Simulation summary

TaNi2Te3, nickel-site manganese (Mn_Ni) (9-fold site) in a sheet, sublattice concentration 1/12 by r2SCAN (remark: doubtful: the result may have an error that comes from the set-up or the analysis) => work function 4.60 eV
TiNb5C3 (No. 146), neutral missing niobium atom (V_Nb) (site 3 of 3), 36-atom supercell, elemental reference states by r²SCAN+D3(BJ)+SOC (remark: doubtful: it includes the strain energy of another functional's geometry) => formation energy 5.41 eV
ScOBr, Ti substituting for Sc in a sheet, 1 in 8 by PBEsol+SOC => total spin magnetic moment of the cell 1 μ_B, largest local spin magnetic moment μ_spin 0.820 μ_B, largest single-atom μ_orb (magnitude) 0.059 μ_B
In3SbS6 (No. 11) by r²SCAN+SOC (remark: doubtful: it includes the strain energy of another functional's geometry) => formation energy per atom -0.64 eV/atom